DFT results

crystal, system, theory, remark, result
monolayer GaSe-type AlSe on a polar monolayer of CuInP2Se6, "√3×√3 on 1×1 cells, rotated by 30°, the polar layer strained to fit, the polar layer's dipole towards GaSe-type AlSe, which lies on its side with the Cu", rev-vdW-DF2, not checked against measurements, theoretical bandgap energy 0.95 eV
rock-salt MgO with 1 Nb for Mg and 3 Li for Mg in 16 formula units, "lowest arrangement found, stress-free, space group Fmm2", HSE06 on r2SCAN+rVV10 geometries, not checked against measurements, theoretical bandgap energy 4.67 eV
Ge-doped polar orthorhombic Hf₀.₇₅Zr₀.₂₅O₂ (Pca2₁) with Ge on 6.25% of cation sites, "cell relaxed to zero stress, single Hf₂₃Zr₇Ge₂O₆₄ SQS, all units switched together via the tetragonal structure", HSE06 on r2SCAN+rVV10 geometries, -, theoretical bandgap energy (at the transition state) 5.82 eV
antipolar orthorhombic (Pbca) Hf0.5Zr0.5O2 with Ba on 3.12% of the cation sites and compensating vacancies on 1.56% of the O sites, "clamped to the polar phase's (001) plane at +2% biaxial strain, in its own lowest orientation, one quasi-random Zr16Hf15BaO63 cell", r2SCAN+rVV10, not checked against measurements, theoretical bandgap energy (counting any defect levels) 4.37 eV
antipolar o-Hf₀.₅Zr₀.₅O₂ (Pbca) with 3.12% Be cation substitution compensated by 1.56% vacancies on the O sublattice, "epitaxial constraint: polar phase (111), biaxial strain +2%, orientation of lowest energy for this phase, 1 SQS, Zr₁₆Hf₁₅BeO₆₃", HSE06 on r2SCAN+rVV10 geometries, not checked against measurements, theoretical bandgap energy (counting any defect levels) 5.44 eV
Mg-doped tetragonal (P42/nmc) Hf₀.₅Zr₀.₅O₂ with Mg on 6.25% of cation sites and compensating vacancies on 3.12% of O sites, "epitaxial constraint: polar phase (111), biaxial strain -2%, orientation of lowest energy for this phase, 1 SQS, Hf₁₅Zr₁₅Mg₂O₆₂", PBEsol, "not checked against measurements; the tetragonal cell is distorted, and is tetragonal only on average", theoretical bandgap energy (counting any defect levels) 4.10 eV
non-polar orthorhombic (Pbcn) HfO2 with Y on 6.25% of the cation sites and Ta on 6.25% of the cation sites, "clamped to the polar phase's (001) plane at -2% biaxial strain, in its own lowest orientation, one quasi-random Hf28Y2Ta2O64 cell", HSE06 on r2SCAN+rVV10 geometries, not checked against measurements, theoretical bandgap energy (counting any defect levels) 5.94 eV
monolayer HfSe2 on a polar monolayer of α-In2Se3-type In2S3, "1×1 on 1×1 cells, the polar layer strained to fit, the polar layer's dipole away from HfSe2, which lies on its sixfold side", optB86b-vdW, "not checked against measurements; rough, as the gap is nearly or fully closed", theoretical bandgap energy 0.06 eV
antipolar orthorhombic (Pbca) Hf0.5Zr0.5O2 with Mg on 3.12% of the cation sites and compensating vacancies on 1.56% of the O sites, "clamped to the polar phase's (001) plane at +3% biaxial strain, in its own lowest orientation, one quasi-random Zr16Hf15MgO63 cell", HSE06 on r2SCAN+rVV10 geometries, not checked against measurements, theoretical bandgap energy (counting any defect levels) 5.44 eV
"wz-Al₀.₆₇Sc₀.₃₃N:Mg,Si with 4.17% Mg and 4.17% Si as percentages of all cation sites", "no applied stress, one quasirandom Al₂₈Sc₁₆Si₂Mg₂N₄₈ supercell, single-domain homogeneous reversal by way of the h-BN-type structure", HSE06 on r2SCAN+rVV10 geometries, -, theoretical bandgap energy (at the transition state) 2.93 eV
"perovskite SrZrO₃:Nb,N (1 Nb_Zr + 1 N_O per 8 f.u.)", "lowest-energy config. found, stress σ = 0, s.g. P1", PBEsol, not checked against measurements, theoretical bandgap energy 2.61 eV
"Gd,F-codoped polar orthorhombic HfO₂ (Pca2₁) with Gd on 12.5% of cation sites and F on 6.25% of anion sites", "stress-free, one SQS (Hf₂₈Gd₄O₆₀F₄), homogeneous switching, polar layers become spacers and spacers become polar", HSE06 on r2SCAN+rVV10 geometries, another path to the same state is lower; 4f levels left out, theoretical bandgap energy (at the transition state) 6.46 eV